Simulation summary

When orthorhombic Bi2Se3 (Pnma) is calculated with r2SCAN+D4, the density ρ is 7.56 g/cm³ and the ΔE vs. competing phases is 12 meV per atom. In the lab, Bi2Se3 (tetradymite, R-3m) shows a density of 7.51 g/cm³.